We ran HSE06 on a neutral Zn interstitial in magnesium cadmium zinc selenide (MgCdZn$_2$Se$_4$) [P3m1] (32-atom cell) and found that its largest atomic shift in the host crystal is 0.179 angstrom.
We ran HSE06 on the (0001) surface plane of yttrium platinum phosphide (Y$_2$Pt$_6$P) [R-3m] (11.3 Å film) and found that its mean density of states in a window of roughly ±0.2 eV centred on E$_F$ is 0.161 states/eV per atom.